{"compound": "Cs1 F3", "space_group": "R-3m, No. 166", "method": "r2SCAN", "volume [Å³ per atom]": 19.3}
{"compound": "Ga3 Pd2 Sr3", "space_group": "Cmcm, No. 63", "method": "r2SCAN", "volume [Å³ per atom]": 25.1}
{"compound": "As1 Cu2 S1 Se2", "space_group": "Cmc2_1, No. 36", "method": "r2SCAN", "volume [Å³ per atom]": 22.0}
{"compound": "Cs1 I6 Pu1 Y1", "space_group": "P312, No. 149", "method": "r2SCAN+rVV10", "volume [Å³ per atom]": 49.9}
{"compound": "Ba3 Mg1 Zn3", "space_group": "Cmcm, No. 63", "method": "r2SCAN", "volume [Å³ per atom]": 33.2}
{"compound": "Cs1 F6 Na2 Np1", "space_group": "R3, No. 146", "method": "r2SCAN", "volume [Å³ per atom]": 17.2}
{"compound": "Co5 La1 Si3", "space_group": "Cmcm, No. 63", "method": "r2SCAN", "volume [Å³ per atom]": 14.1}
{"compound": "Cs2Cd2Te2Se", "space_group": "C2/m", "method": "r2SCAN+rVV10", "volume [Å³ per atom]": 38.2}